{"compound": "a-Si3N4 slab terminated by NH2 (4.3 nm⁻²) and NH (4.3 nm⁻²)", "system": "reaction N-H* + hexyne → N-(hexyne·H)* (hexyne = 3-hexyne), supercell area of 1.16 nm²", "method": "optB88-vdW//r2SCAN+rVV10", "remark": "r2SCAN+rVV10 missed its lab check on barriers; its edge-sharing tetrahedra may be unusually reactive; one patch of a glass that a learned potential made; the slab has a lower form", "surface reaction barrier starting from the adsorbed state [eV]": 1.88, "ETS relative to the separated reactants [eV]": 0.99}
{"compound": "N2H4 adsorbed on the Mo(111) surface", "method": "detailed balance with unit sticking on r2SCAN+rVV10//rev-vdW-DF2", "remark": "the same calculation in rev-vdW-DF2 missed its lab check on binding energies", "log10(k_des/s⁻¹) at 200 °C": 0.4, "log10(k_des/s⁻¹) at 300 °C": 3.2, "log10(k_des/s⁻¹) at 400 °C": 5.2}
{"compound": "densified non-crystalline SiO2", "system": "one triplet O2 molecule, at the bottleneck of one simulation cell, in a ring of 10 Si and 10 O, centered 1.96 Å from the nearest atom of the unperturbed glass, shortest O–O contact 2.38 Å", "method": "PBE0-D3(BJ) on r2SCAN+rVV10 geometries", "remark": "not checked against measurements; the glass is a bond-switching model; the search can miss sites where the gas takes an electron or reacts", "activation energy of permeability (peak of the lowest-barrier path across the glass, gas-phase reference) [eV]": 1.13, "activation energy for diffusion, from the most stable site to the top of the easiest path through the glass [eV]": 1.29}
{"compound": "Cl-doped 2H-WS2 (P63/mmc, 6.25% of S sites substituted, 2.3×10²¹ cm⁻³)", "system": "non-SOC calculation, bulk layered phase, ordered array of charge-neutral dopants, undoped lattice constants from r2SCAN+rVV10", "method": "r2SCAN on r2SCAN+rVV10 geometries", "remark": "the same calculation in HSE06 missed its lab check", "computed energy gap change of the dopant-free host with an equal number of excess electrons in a homogeneous neutralizing background [eV]": -0.011}
{"compound": "amorphous multicomponent oxide with In, Ga and Zn cations in a mole ratio of 1:3:6", "system": "O atom (bonded to 1 In and 3 Zn at 1.93 to 2.21 Å), undefected host, quenched structure no. 3", "method": "r2SCAN with semicore states", "remark": "such values missed their lab check; a learned potential made the glass", "¹⁷O C_Q [MHz]": 2.30}
{"compound": "an adlayer of atomic F on Si-terminated C54-TiSi2(111)", "system": "1.36 nm² cell", "method": "rev-vdW-DF2", "remark": "not checked against measurements; the surface itself rearranges; at best metastable in rev-vdW-DF2; may be far too high, as forms that rebuild the surface were set aside", "adsorbate formation energy averaged over the layer, 19.8 nm⁻², with the chemical potential set by F2(g) [eV]": -3.68}
{"compound": "HfZrO4", "space_group": "Pc", "system": "point defect Ti_Hf, 0 charge state, polar o-phase, Hf and Zr ordered on alternate (001) planes", "method": "DFT (r2SCAN)", "q_Bader(Zr) averaged over 2 atoms 3.4 Å from the defect center [e]": 2.67, "q_Bader(Zr) averaged over 2 atoms 3.5 Å from the defect center [e]": 2.67, "net atomic charge from Bader analysis for one O atom 3.5 Å from the center of the defect [e]": -1.31, "net atomic charge from Bader analysis for one Hf atom 3.5 Å from the center of the defect [e]": 2.65, "net atomic charge from Bader analysis for one Hf atom 3.6 Å from the center of the defect [e]": 2.65, "net atomic charge from Bader analysis for one Zr atom 3.7 Å from the center of the defect [e]": 2.67}
{"compound": "H-terminated Ge(110) (apart from the reaction site)", "system": "band of the scissor of AsH2 bonded to Ge (one mode per cell) at the reacting site after the step AsH3(g) → AsH2* + H* (at two bonded surface atoms (bare Ge and bare Ge)), simulation cell of 1.4 nm²", "method": "DFT (PBEsol)", "remark": "not checked against measurements; the product may have lower forms", "out-of-plane IR intensity per cell [km/mol]": 0.1}
{"compound": "monoclinic HfO2", "space_group": "P2_1/c", "system": "point defect Hg_Hf, total magnetic moment 1 μB for q = -3 and 0 μB for q = -4, metastable configuration at q = -4", "method": "DFT (r2SCAN)", "remark": "one charge is never the lowest (negative U); this method missed its lab check", "transition level (-3/-4) above Ev [eV]": 4.13, "transition level (-3/-4) below Ec [eV]": 0.46}
{"compound": "amorphous InGaZnO4 with a low mass density of 4.75 g cm⁻³", "system": "metal atom (of those within 4 Å) whose 1s level changes most at an O vacancy (charge +2)", "method": "HSE06 on r2SCAN geometries", "remark": "such values missed their lab check, which had only other elements; a learned potential made the glass; some sites aren't minima in HSE06; some sites include a lasting rearrangement of the glass", "¹¹⁵In C_Q magnitude (mean of 13 In sites) [MHz]": 360, "¹¹⁵In C_Q magnitude (min. of 13 In sites) [MHz]": 186, "largest ¹¹⁵In NMR quadrupolar coupling magnitude C_Q among 13 sites where the atom in question is indium [MHz]": 646, "1σ variation over 13 In sites in the unsigned ¹¹⁵In NMR quadrupolar coupling C_Q [MHz]": 127, "mean magnitude of the ¹¹⁵In quadrupolar coupling constant C_Q over the 10 sites coordinated by 4 O [MHz]": 401, "mean magnitude of the ¹¹⁵In quadrupolar coupling constant C_Q over the 3 sites coordinated by 5 O [MHz]": 222}
{"compound": "bare β-Ga2O3(010)", "system": "C atom (in C2H6N; bonded to 3 H and N; one of 2 alike) of the adsorbed product of the step SiMe3(NMe2) → SiMe3* + NMe2*, coverage 0.73 per nm²", "method": "PBEsol ΔSCF on r2SCAN+rVV10 geometries", "remark": "not checked against measurements; the surface is metastable, as it has a lower form; the product may have lower forms", "XPS chemical shift of C 1s with respect to C bonded to 3 H and one N in gaseous (dimethylamino)trimethylsilane [eV]": -0.09}
{"compound": "the reaction cyclo[C(CH(CH3)2)CHCH2C(CH3)CHCH]* → cymene* + H* on Ru(10-15)", "system": "cymene: p-cymene", "method": "optB88-vdW//rev-vdW-DF2", "remark": "the same calculation in rev-vdW-DF2 missed its lab check", "reaction barrier measured from the adsorbed reactant [eV]": 0.53}
{"compound": "Al7BN8", "space_group": "Cm", "system": "In on Al's site, an ordered alloy, on the 4b site with 4 N neighbours at a mean 1.90 Å", "method": "hybrid DFT (HSE06)", "remark": "the host's gap may be too narrow", "transition level (+2/0) above Ev [eV]": 0.36, "transition level (+2/0) below Ec [eV]": 4.70}
{"compound": "amorphous multicomponent oxide with In, Ga and Zn cations in a mole ratio of 4:2:3", "system": "H atom (neighbours In at 1.73 Å (which has 3 O), In at 2.26 Å (5 O); nearest O at 2.44 and 3.11 Å) at an O vacancy holding two H (charge 0; as two H on metals; the missing O was bonded to 4 In; nearest metals In at 2.1 Å, In at 2.2 Å, In at 2.6 Å, In at 2.6 Å and In at 3.3 Å)", "method": "LAK on r2SCAN geometries", "remark": "such values missed their lab check, which had only other elements; a learned potential made the glass", "²H C_Q [MHz]": 0.067, "quadrupolar asymmetry parameter ηQ": 0.15}
{"compound": "cubic LaH2", "method": "RPBE + Boltzmann transport with electron-phonon scattering", "remark": "the same calculation in r2SCAN missed its lab check on Hall coefficients for a constant mean free path; may not be converged", "ordinary RH at 295 K (low-field limit, negative if electron-like) [×10⁻¹⁰ m³/C]": -0.080, "phonon-limited Hall mobility μH at 295 K [cm²/(V s)]": 0.41}
{"compound": "alpha-GaN", "system": "point defect Au_Ga, M_tot = 1 μ_B at q = -1, M_tot = 0 μ_B at q = -2", "method": "hybrid DFT (HSE06)", "configuration coordinate displacement ΔQ for the -1/-2 transition [amu^½ Å]": 2.85, "largest atom displacement on changing charge state, -1/-2 [angstrom]": 0.17}
{"compound": "wurtzite ZnO", "system": "point defect Co_Zn, charge +1, spin 2, about Cs symmetry, nucleus: O with 1 Co at 1.86 Å and 3 Zn at 2.02 to 2.06 Å, 1.86 Å from the atom with the most spin", "method": "hybrid DFT (HSE06)", "PAW-sphere p spin population of the atom [electrons]": 0.167}
{"compound": "gas-phase reaction Se(NMe2)2 + H2O → Se(NMe2)(OH) + HNMe2", "method": "ωB97M(2)//ωB97M-V", "remark": "not checked against measurements; the barrier from the reactants' complex may be much higher", "one-step enthalpic barrier at 298 K, measured from the isolated reactants [kJ/mol]": 145.4}
{"compound": "gaseous Co(O2CH)2", "system": "name: bis(formato)cobalt", "method": "ωB97M-V without VV10//ωB97X-D3(BJ)", "molecular dipole moment [D]": 0.01}
{"compound": "RhCl(CO)2 adsorbed on Rh(111) precovered with 23.8 B per nm²", "system": "1.01 nm² cell", "method": "rev-vdW-DF2", "remark": "the surface itself rearranges; an adsorbed state may be short-lived; it may split as it lands; the layer has a lower arrangement that the search missed", "closest Rh(ads)–B(surf) contact [angstrom]": 2.13, "minimum Rh(ads)-Rh(surf) bond distance [angstrom]": 2.65, "closest C(ads)–Rh(surf) contact [angstrom]": 1.98, "closest Cl(ads)–B(surf) contact [angstrom]": 1.81, "longest intra-adsorbate Rh-C bond length [angstrom]": 2.16, "C–O bond distance in the adsorbate [angstrom]": 1.17}
{"compound": "R3m InGaZnO4 with 11.1% of the Zn atoms replaced by Ti (1.4×10²¹ cm⁻³)", "system": "Ga and Zn on separate crystal planes, periodically arranged neutral dopants, cell fixed to the undoped r2SCAN one, spin-orbit interaction omitted", "method": "DFT (r2SCAN)", "remark": "the same calculation in HSE06 missed its lab check; dopant states pin the Fermi level, so the carrier count is an estimate", "computed change in Eg with doping (host-like valence edge to host-like conduction edge) [eV]": 0.179}
{"compound": "BN", "space_group": "F-43m", "system": "point defect F_N", "method": "DD-RSH-CAM", "photoluminescence linewidth at room temperature for recombination of a valence-band hole with the defect in charge state +1 [eV]": 0.53}
{"compound": "gaseous NbO2F⁺", "system": "doublet, cation of: fluorodioxoniobium", "method": "ωB97X-D3(BJ)", "stockholder (Hirshfeld) charge on Nb [e]": 1.45, "least positive Hirshfeld charge at a single O center [e]": -0.20, "highest q_Hirshfeld among the O atoms [e]": -0.08, "stockholder (Hirshfeld) charge on F [e]": -0.17, "integrated spin density on the Nb atom (Hirshfeld partitioning)": -0.09, "lowest Hirshfeld spin population on a single O atom": 0.21}
{"compound": "polar orthorhombic (Pca21) HfO2 with Sr on 3.12% of the cation sites and compensating vacancies on 1.56% of the O sites", "system": "(111) film at -1% biaxial strain, one quasi-random Hf31SrO63 cell", "method": "DFT (PBEsol)", "remark": "not checked against measurements", "computed VBM–CBM gap (counting any defect levels) [eV]": 3.69}